{"formula": "amorphous InGaZnO4 with a low mass density of 4.75 g cm⁻³", "case": "O atom (neighbours Ga at 1.82 Å (which has 4 O), Zn at 1.88 Å (3 O), In at 2.54 Å (4 O); 3.37 Å from the defect) at an O vacancy (charge 0; the missing O was bonded to 2 In and 1 Ga; nearest metals In at 1.5 Å, Ga at 1.9 Å, Zn at 3.0 Å, In at 3.1 Å and Ga at 3.4 Å)", "xc": "LAK on r2SCAN geometries", "remark": "such values missed their lab check; a learned potential made the glass; includes a lasting rearrangement of the glass", "electric quadrupole coupling constant C_Q of the O-17 nucleus [MHz]": -5.74, "ηQ": 0.72}